First-principles data

Formula & Symmetry & Method & Result \\
\hline
intermetallic Ta$_{2}$PdGa$_{3}$ & P6$_{3}$/mmc, No. 194 & r2SCAN & states at Fermi level with spin-orbit coupling 0.34 per eV per atom \\
Hf$_{4}$AlC$_{2}$S & P$\bar{6}$m2, No. 187 & r2SCAN & states at Fermi level with spin-orbit coupling 0.20 per eV per atom; cohesive energy with spin-orbit coupling 6.86 eV/atom \\
intermetallic V$_{5}$Ru$_{6}$Ir & Immm, No. 71 & r2SCAN & states at Fermi level with spin-orbit coupling 0.75 per eV per atom; cohesive energy with spin-orbit coupling 5.80 eV/atom \\
intermetallic Fe$_{5}$Pt$_{6}$Ga & Immm, No. 71 & r2SCAN & states at Fermi level with spin-orbit coupling 0.45 per eV per atom \\